GW (G0W0 from r2SCAN) predicts that F6 K2 Mo1 Na1 (Fm-3m) has a VBM splitting between the two spin channels of 4.72 eV.